Simulation summary

r²SCAN gives Sn2NiCu4Ag (Pm) (-0.8% biaxial strain in the (010) plane) a DOS near E_F (about ±0.2 eV) of 0.327 states/eV per atom, a strain energy of 1.021 meV atom⁻¹ and a direction-averaged in-plane stress σ_ip (positive for tension) of -1.292 GPa.